Calculated properties

Formula	Case	Theory	Remark	Charge state stable throughout the band gap of In0.5Ga0.5As [e]
an As dangling bond (backed by one Al, one Ga and one In) with O in place of the As near the interface of Al2O3 on As-terminated In0.5Ga0.5As(001)	1.1 Å into the In0.5Ga0.5As from interface 1, the upper As-terminated (001) face of In0.5Ga0.5As against Al2O3	HSE06	one site in one model; shallow levels aren't counted	0.00